Calculations on Te2SeSO8 (Cm) (-0.5% uniaxial strain along [010]) with hybrid DFT (HSE06) yield a theoretical energy band gap of 4.2 eV.